Computed values

- trigonal zinc aluminum tin oxide (ZnAl2SnO6) (P-3m1, trigonal), biaxial ε_∥ = -2%, (0001) plane: PBE+D3(BJ) strain energy 9.560 meV atom⁻¹, ⟨σ_∥⟩ (tension positive) -6.834 GPa
- orthorhombic In7 P3 Sb4 (Imm2, orthorhombic), +0.5% uniaxial deformation along [100]: MACE-MPA-0 (machine-learned potential) strain energy 0.136 meV atom⁻¹, tension-positive uniaxial stress 0.276 GPa
- cubic indium telluride (InTe) (Fm-3m, cubic), biaxial ε_∥ = -1.2%, (001) plane: PET-OMat-S (machine-learned potential) strain energy 2.329 meV atom⁻¹, ⟨σ_∥⟩ (tension positive) -1.024 GPa
- orthorhombic ordered Sn0.5Ge0.5 (I2_12_12_1, orthorhombic), biaxial ε_∥ = -0.8%, (001) plane: PET-OMat-S (machine-learned potential) strain energy 0.894 meV atom⁻¹, ⟨σ_∥⟩ (tension positive) -0.603 GPa
- cubic ScN, +2.4% (001) biaxial strain, out-of-plane dimension fixed: SCAN strain energy 16.06 meV atom⁻¹, ⟨σ_∥⟩ (tension positive) 10.68 GPa
- trigonal titanium oxide (TiO2) (P3_221, trigonal), +1.6% (0001) biaxial strain, out-of-plane dimension fixed: GFN1-xTB (tight binding) strain energy 3.169 meV atom⁻¹, ⟨σ_∥⟩ (tension positive) 1.844 GPa
- orthorhombic Ni3AgCu2Sn2 intermetallic (Cmmm, orthorhombic), biaxial ε_∥ = +1.6%, (100) plane: PET-OMat-S (machine-learned potential) strain energy 2.503 meV atom⁻¹, ⟨σ_∥⟩ (tension positive) 1.712 GPa
- rhombohedral BaTiO3 (R3m), +1.6% uniaxial strain along [0001]: DFT-PBE strain energy 1.814 meV atom⁻¹, tension-positive uniaxial stress 2.817 GPa
- trigonal ordered Ge0.4Si0.6C (P3m1, trigonal), biaxial ε_∥ = +1.5%, (0001) plane: DFT-PBE strain energy 7.678 meV atom⁻¹, ⟨σ_∥⟩ (tension positive) 7.261 GPa
- rhombohedral Ag2Cu2Al intermetallic (R3m, rhombohedral), biaxial ε_∥ = +1.6%, (0001) plane: EAM (force field) strain energy 4.117 meV atom⁻¹, ⟨σ_∥⟩ (tension positive) 2.619 GPa
- Al3InP4 (Amm2), +0.75% uniaxial strain along [100]: AM05 strain energy 0.476 meV atom⁻¹, tension-positive uniaxial stress 0.878 GPa
- trigonal mercury telluride (HgTe) (P3_221, trigonal), biaxial ε_∥ = +1%, (0001) plane: DFT-r2SCAN strain energy 0.442 meV atom⁻¹, ⟨σ_∥⟩ (tension positive) 0.209 GPa